LAK on r2SCAN geometries gives a Ga atom (bonded to 5 O; 3.38 Å from the defect) at interstitial H (charge -1; as a hydroxyl; nearest metals Ga at 2.5 Å, Ga at 2.6 Å, Ga at 2.6 Å, In at 2.7 Å and Ga at 3.4 Å) in amorphous In-Ga-Zn-O (In:Ga:Zn = 1:2:1) (remark: such values missed their lab check; a learned potential made the glass; metals trap two of the electrons, and in HSE06 such forms are almost never as stable as charge +1; includes a lasting rearrangement of the glass) a ⁷¹Ga C_Q of 8.5 MHz.

r2SCAN with semicore states predicts that an O atom (bonded to 3 Ga at 1.88 to 1.93 Å) in low-density amorphous InGaZnO4 (5.53 g/cm³) (undefected host, quenched structure no. 7) (remark: such values missed their lab check; a learned potential made the glass) has an oxygen-17 quadrupolar coupling C_Q of 5.14 MHz.

RPBE on r2SCAN geometries gives Zn diffusion by exchange with a vacancy in TiSi2 [Fddd, no. 70] (replacing silicon, with a silicon-site vacancy as its partner, axes labelled in order of increasing length a, b, c) (remark: the same calculation in r2SCAN missed its lab check) an extrinsic diffusion activation energy (fixed vacancy concentration) of 0.64 eV.

RPBE on r2SCAN+rVV10 geometries gives single Ta atom on a freestanding h-BN sheet, one layer thick, with one B atom removed (remark: not checked against measurements; assumes that the spin changes freely; leaving the opening costs more) a penetration barrier through the sheet from the landing site of 1.47 eV.

HSE06 on r2SCAN geometries predicts that a Ga atom (neighbours O at 1.82, 1.83 and 1.89 Å; nearest metal Ga at 2.89 Å; 1.87 Å from the defect) at an O vacancy (charge +1; the missing O was bonded to 3 Ga; nearest metals Ga at 1.7 Å, Ga at 1.9 Å, Ga at 2.6 Å, Zn at 3.4 Å and Ga at 3.4 Å) in amorphous In-Ga-Zn-O (In:Ga:Zn = 1:4:1) (remark: not checked against measurements; a learned potential made the glass; this method's Ga and In couplings were 30 to 70% too small in two measured radicals; the isotropic part lacks core polarization; this form is never the stable one in HSE06) has an isotropic average Tr(A)/3 of the ⁶⁹Ga hyperfine tensor of 574 MHz, a ⁶⁹Ga hyperfine tensor eigenvalue closest to zero of 530 MHz, an intermediate-magnitude principal value of the ⁶⁹Ga hyperfine tensor of 532 MHz and a ⁶⁹Ga HFC tensor principal value of greatest magnitude of 660 MHz.

ωB97M-V/C-PCM//B3LYP-D4 predicts that the aqueous reaction H3PO4 + Si(OH)3(OHf(OH)3) → P(O)(OH)2(OHf(OH)3) + Si(OH)4 (undissociated molecules at 1 mol/L in pure water, no explicit solvent) (remark: checked against only a few measurements) has a ΔG_rxn at 25 °C of 4.0 kJ/mol.

r2SCAN + T-matrix and Boltzmann transport predicts that Sb on Al's site in zinc-blende AlAs [F-43m] (neutral) (remark: this method missed its lab check) has a defect concentration for a 10% reduction in lattice thermal conductivity at 300 K of 1.2e+18 per cm³ and a defect concentration for a 50% reduction in lattice thermal conductivity at 300 K of 1.9e+19 per cm³.

HSE06 ΔSCF on r2SCAN+rVV10 geometries gives an F atom (in ClF, which has no bond to the surface; bonded to Cl) of reacted ClF3 (split into ClF (with no bond to the surface) and 2 × F (on Si)) on H-terminated Si(111) (one H per top-layer Si atom) (adsorbate coverage of 0.87 per nm²) (remark: not checked against measurements; other products may be lower; less sure, as electrons probably drifted into a level that the hole pulls down; a charge-transfer final state, so the main line may lie higher) a F 1s CLS w.r.t. site-averaged Cl-bound F in ClF3(g) of -3.27 eV.

harmonic transition-state theory on optB88-vdW//rev-vdW-DF2 gives the loss of one Br atom from adsorbed CH3Br to the Mo(321) surface, leaving CH3* and Br* (remark: the same calculation in rev-vdW-DF2 missed its lab check on barriers) a log10 of the forward rate constant in s⁻¹ at 200 °C of 12.1, a log10 of the forward rate constant in s⁻¹ at 300 °C of 12.2, a log10 of the forward rate constant in s⁻¹ at 400 °C of 12.3, a log10 of the backward rate constant in site⁻¹ s⁻¹ at 300 °C and unit coverages of -10.8 and a reactive sticking coefficient at 300 °C (log10) of 0.0.

PBEsol on r2SCAN geometries gives slip by 1/2[1-10] on (111) in Al3Sc [Pm-3m, no. 221] (cut at d = 2.43 Å, normal strain ε⊥ = +3% (tension positive), with the work term of the constant normal stress included) (remark: not checked against measurements) an unstable stacking-fault energy, relaxed only along the normal of 759 mJ/m² and a generalised stacking fault energy at complete slip, with relaxation restricted to the normal direction of 432 mJ/m².

PBEsol gives layered hexagonal (held flat) AlN with Lu on 16.7% of the cation sites (clamped to the wurtzite phase's (0001) plane at -3% biaxial strain, one quasi-random Al40Lu8N48 cell) (remark: not checked against measurements) an energy above the wurtzite film of 578.1 meV per formula unit.

ωB97X-D3(BJ) gives gaseous POI2⁺ (singlet, cation of: diiodooxophosphorus) an interatomic distance d(P-O) of 1.445 Å, a P–I distance (center to ligand) of 2.287 Å, a ∠I–P–I of 116 deg and an I–P–O angle of 122 deg.

HSE06 gives a near-interface carbon interstitial in SiO2/4H-SiC(1-100) (within the a-SiO2 film, 5.7 Å away from interface no. 1, (1 O, 1 Si)-coordinated at net charge +2, (1 O, 2 Si)-coordinated at net charge -2) (remark: one site in one model; one charge is only metastable; includes a wider rearrangement of the stack; the defect moves or rebonds away from this site; this method missed its lab check) an E(-1/-2) − EV in terms of the 4H-SiC valence band edge of 4.45 eV, a -1/-2 transition level below the CBM of 4H-SiC of -1.31 eV, a thermodynamic charge-state transition energy (-1/-2) measured from the valence band top of amorphous SiO2 of 6.75 eV and a (-1/-2) charge transition level below the CBM of amorphous SiO2 of 0.73 eV.

transition-state theory on HSE06-D3(BJ)//r2SCAN+rVV10 predicts that the reaction Ru(acac)2(CO)2 → Ru(acac)2(CO)* + CO (Ru(acac)2(CO)2 = bis(acetylacetonato)dicarbonylruthenium) at a full inhibitor layer of acetic acid (bound by AcOH + OH* → C2H3O2* + H2O; 3.4 per nm²) on amorphous SiO2 with 4.1×10¹⁴ OH/cm² (A = 1.45 nm², P = 10 Pa) (remark: not checked against measurements; an unconfirmed saddle; crowded by its periodic images; one patch of a glass that a learned potential made; the separated products may be too high; the slab has a lower form; with estimated vibrations) has a log10 of the site-normalised net rate (s⁻¹) at 150 °C, parallel reactions not considered of -16.7, a log10 of the site-normalised net rate (s⁻¹) at 250 °C, parallel reactions not considered of -14.0 and a log10 of the site-normalised net rate (s⁻¹) at 350 °C, parallel reactions not considered of -12.3.

r2SCAN+rVV10//rev-vdW-DF2 gives the reaction O2* → 2 O* on Ru(0001) precovered with 2.9 C2H5 per nm² (1.02 nm² cell) (remark: the same calculation in rev-vdW-DF2 missed its lab check on clean surfaces' barriers; the layer rearranges into a higher form than its reference, and a lower one may exist; the search may have missed a lower arrangement of the layer; any barrier to entering the layer is left out; no saddle, as the path falls straight to the products) a highest energy on the proposed pathway, relative to the vapour-phase reactant of -1.88 eV.

transition-state theory on r2SCAN+rVV10 predicts that the reaction C4H7O2* + H* → nPrCOOH at a full inhibitor layer of butanoic acid (bound by nPrCOOH + OH* → C4H7O2* + H2O; 5.0 per nm²) on amorphous HfO2 with 6.7 OH per nm² (1.19 nm² cell) (remark: this method missed its lab check on layers' densities and losses; one patch of a glass that a learned potential made) has a kB T² d ln k_fwd/dT at 250 °C of 1.44 eV, a log10 of the forward-reaction A-factor (in 1/s) at 250 °C of 13.5, a lg(k_forward/s⁻¹) at 250 °C of -0.4, a log10 of the backward rate constant (s⁻¹) at 250 °C of 12.7, an activation energy from the local Arrhenius slope for gaseous product desorption at 250 °C of 1.10 eV and a log10 of the prefactor of desorption of the gaseous product in s⁻¹ at 250 °C of 18.5.

LAK on r2SCAN geometries predicts that an O atom (bonded to 3 In and 1 Zn; 2.76 Å from the defect) at an O vacancy (charge 0; the missing O was bonded to 2 In and 2 Zn; nearest metals In at 1.7 Å, Zn at 2.3 Å, In at 2.5 Å, Zn at 2.6 Å and Zn at 3.1 Å) in amorphous indium zinc oxide with an atomic In:Zn ratio of 1:3 (remark: such values missed their lab check; a learned potential made the glass; it may ionize in a larger cell; includes a lasting rearrangement of the glass) has an oxygen-17 quadrupolar coupling C_Q of 2.07 MHz.

LC-ωPBE-D3(BJ)/SMD//B3LYP-D4 gives the aqueous cleavage of the Si-H bond of Si(OH)-H on an edge of a ten-atom cage cut from silicon and capped with H, as on a (100) face (a cluster model of silicon) by F⁻ (3 extra explicit H2O, [etchant] = 1 M, associative pathway) (remark: this method missed its lab check; the change with temperature is unreliable) a log10 of the pseudo-first-order Eyring rate constant per bond in s⁻¹ at 80 °C and 1 mol/L etchant of -2.7.

ωB97M-V/SMD//B3LYP-D4 gives HF2⁻-mediated Ga–N bond scission in the GaN model cluster Ga(OH)2(H2O)-NHGa(OH)2(H2O) in water (plus 3 explicit H2O, etchant conc. 1 M, route beginning with attachment of the incoming group to the metal) (remark: this method missed its lab check; includes the metal's uptake of water; the metal may hold too few waters; forms with a further bridge, which can be much lower, were left out) a free energy of the pre-reaction complex with respect to the isolated reactants at 25 °C of -5.1 kJ/mol, a Gibbs free energy of the first transition state (Ga-F bond formation) relative to the separated reactants at 25 °C of 12.2 kJ/mol, a ΔG(INT1) at 25 °C relative to separated reactants (scissile bond intact, incoming non-water ligand coordinated to the metal) of -15.3 kJ/mol, a free energy of the second transition state (Ga-F bond formation with 2 hydrogen transfers) with respect to the isolated reactants at 25 °C of -5.8 kJ/mol, a free energy of intermediate 2, with the bond unbroken and a new non-aqua ligand on the metal centre, relative to the isolated reactants at 25 °C of -42.5 kJ/mol and a free energy of the third transition state (Ga-N bond breaking) with respect to the isolated reactants at 25 °C of 20.2 kJ/mol.

transition-state theory on HSE06-D3(BJ)//r2SCAN+rVV10 gives MoOF4 adsorbed on a full inhibitor layer of acetic acid (bound by AcOH + NH2* → C2H3O2* + NH3; 4.3 per nm²) on amorphous Si3N4 with 4.3 NH2 and 4.3 NH per nm² (1.16 nm² cell) (remark: not checked against measurements; one patch of a glass that a learned potential made; the slab has a lower form; with estimated vibrations) an Arrhenius desorption activation energy of the intact molecule at 400 °C of 1.11 eV, a log10 of the rate coefficient for molecular desorption in s⁻¹ at 250 °C of 5.1, a log10 of the rate coefficient for molecular desorption in s⁻¹ at 400 °C of 7.5 and a log10 of the rate coefficient for molecular desorption in s⁻¹ at 550 °C of 9.0.

r2SCAN on HSE06 geometries gives a P-on-Si substitution (P_Si) in Si2N2O [Cmc2_1, no. 36] (charge -2, spin 1/2, about C1 symmetry, nucleus: Si with 1 O at 1.62 Å and 3 N at 1.72 to 1.74 Å, 2.74 Å from the atom with the most spin) (remark: this charge is never the stable one; the isotropic part lacks core polarization) an isotropic hyperfine constant a(²⁹Si) of -10.9 MHz and a ²⁹Si anisotropic hyperfine parameter b (with A∥ = a + 2b) of -0.85 MHz.

PBE0-D3(BJ)/SMD//B3LYP-D4 with no outer waters predicts that the aqueous conversion of [Pb(C3H4N2)(OH)(H2O)2]⁺ (distorted seesaw, singlet, ligand bound by 1 ring N, protonated at ring N) to [Pb(C3H4N2)(OH)(H2O)]⁺ (trigonal pyramidal, singlet, ligand bound by 1 ring N, protonated at ring N) (balanced by liquid water; ligand, in any protonation state: pyrazole) (remark: not checked against measurements) has a ΔG° at 25 °C of -3.8 kJ/mol.

scalar-relativistic CCSD(T) gives an isolated pair of neutral Ga and Zr atoms (lowest electronic state found, relative to the separate atoms) (remark: not checked against measurements) an interaction energy at a separation of 0.4 Å of 3728.2 eV, an interaction energy at a separation of 0.45 Å of 2656.6 eV, an interaction energy at a separation of 0.5 Å of 1956.1 eV, an interaction energy at a separation of 0.6 Å of 1070.4 eV, an interaction energy at a separation of 0.7 Å of 590.5 eV and an interaction energy at a separation of 0.8 Å of 348.4 eV.

r2SCAN-D4//ωB97X-D3(BJ) gives the unimolecular gas-phase decomposition of InCl(PH3) to InCl + PH3 (remark: not checked against measurements) a bond dissociation energy D_0 of 0.20 eV.